DFT results

When Cs3RbPd2Te4 (C2) (at 1 GPa) is calculated with r2SCAN, the volume is 36.7 Å³ per atom. When CoBiS (Pmn2_1) (+1.5% biaxial strain in the (010) plane) is calculated with SevenNet-l3i5 (machine-learned potential), the volume is 18.8 Å³ per atom. We ran AM05 on La2Ni2AlSi (P4mm) and found that its volume is 20.1 Å³ per atom. When Ca3AlO (Pm-3m) (+0.5% uniaxial strain along [110]) is calculated with r2SCAN (remark: doubtful: the k-mesh, or the interpolation on it, may be too coarse), the volume is 22.5 Å³ per atom. When Sc2InGaO6 (P-3m1) (at 1.5 GPa) is calculated with r2SCAN, the volume is 12.1 Å³ per atom. We ran HSE06 on NbRu2Mn (Fm-3m) and found that its volume is 14.8 Å³ per atom. We ran r2SCAN on Mg5CdZn2O8 (P4/mmm) (at 2.5 GPa) and found that its volume is 9.9 Å³ per atom. We ran PBEsol on Ru3ZnAl4 (Pmmm) and found that its volume is 13.4 Å³ per atom. We ran PBEsol on Nb5Pt (C2/m) and found that its volume is 17.1 Å³ per atom. We ran r2SCAN on LiRh2Ga (Fm-3m) and found that its volume is 12.8 Å³ per atom. We ran rev-vdW-DF2 on SiAsH (R3m) and found that its volume is 19.5 Å³ per atom. We ran r2SCAN on Zn4SSe3 (I-42m) (+1% uniaxial strain along [001]) and found that its volume is 22.0 Å³ per atom.